| Crystal | Space group | System | Theory | Strain normal to the (001) plane [%] |
|---|---|---|---|---|
| tetragonal Pt4Mo | I4/m | biaxially strained by -1% in the (001) plane | r2SCAN | 1.108 |
| tetragonal AlSc2N3 | I4/mmm | biaxially strained by -1% in the (001) plane | HSE06 | 0.690 |
| tetragonal zircon BiVO4 | I41/amd | +0.75% biaxial strain in the (001) plane | HSE06 | -0.453 |
| tetragonal FeSi2 | P4/mmm | biaxially strained by -1.6% in the (001) plane | r2SCAN | 0.691 |
| tetragonal TbNaO2 | I41/amd | biaxially strained by -1% in the (001) plane | PBEsol | 1.295 |
| Co2RuSi2 | I4/mmm | +1% biaxial strain in the (001) plane | r2SCAN | -1.153 |
| tetragonal SnCaTe2 | P4/mmm | biaxially strained by -1.5% in the (001) plane | r2SCAN | 0.308 |
| tetragonal NiTa | P4/nmm | biaxially strained by +0.75% in the (001) plane | r2SCAN | -0.760 |
| BaSrCuO2Se | I4/mmm | +1.5% biaxial strain in the (001) plane | r2SCAN | -0.767 |
| tetragonal Cs2GeF2Cl4 | I4/mmm | biaxially strained by +3% in the (001) plane | r2SCAN | -2.336 |
| tetragonal Zr2SiAsTe2 | P-4m2 | biaxially strained by +2.25% in the (001) plane | r2SCAN+D3(BJ) | -2.656 |
| Si5C3Ge2 | I-4m2 | +0.8% biaxial strain in the (001) plane | PBEsol | -0.808 |
| tetragonal Sc2InYTe2 | P4mm | biaxially strained by +1.6% in the (001) plane | r2SCAN | -1.278 |
| tetragonal Mg4Na2Cs2SbAs3 | I4mm | biaxially strained by -2.4% in the (001) plane | r2SCAN | 1.801 |
| tetragonal PtIr2Ti3 | P4/mmm | biaxially strained by -2.4% in the (001) plane | r2SCAN | 2.134 |
| tetragonal HfBa2S2Se2 | I4/mmm | biaxially strained by +1.2% in the (001) plane | HSE06 | -0.635 |
| tetragonal Pb5S2Se3 | I4/mmm | biaxially strained by +3% in the (001) plane | HSE06 | -0.683 |
| tetragonal InScY2N4 | P4mm | biaxially strained by -2% in the (001) plane | r2SCAN | 1.797 |
| tetragonal NbCsNa2O4 | I-42m | biaxially strained by -3% in the (001) plane | r2SCAN | 3.594 |
| tetragonal PdLa2Mg2 | I4/mmm | biaxially strained by +3% in the (001) plane | r2SCAN | -3.474 |
| Al3PSb2 | I-4m2 | -1.5% biaxial strain in the (001) plane | r2SCAN | 1.429 |
| tetragonal ZnCdSe2 | P-4m2 | biaxially strained by -1% in the (001) plane | r2SCAN | 1.279 |
| tetragonal VNbF6 | I4/mmm | biaxially strained by +3% in the (001) plane | PBEsol | -0.409 |
| tetragonal NbZrAs | I4/mmm | biaxially strained by -0.8% in the (001) plane | r2SCAN | 0.523 |